Computed values

B3LYP-D4/C-PCM with no outer waters predicts that aqueous-phase [Bi(C$_{2}$H$_{5}$O$_{7}$P$_{2}$)(H$_{2}$O)$_{4}$] (roughly pentagonal bipyramidal, singlet, ligand bound by 1 alcohol O and 2 phosphoryl O, protonated at phosphoryl O ×2; ligand, in any protonation state: 1-hydroxyethane-1,1-diphosphonate) has a O-H bond length of the most positive H of 0.973 Å, a zero-point energy of 502.6 kJ/mol and a coordination number of Bi of 7.